Simulation summary

* Cu2Pd3Mg (P-3m1): SevenNet-l3i5 (machine-learned potential) enthalpy of formation -0.38 eV/atom
* CoFeTa2Zr2 (P42_12), (1+1) SL: MS0 calculated band-gap energy 0.00 eV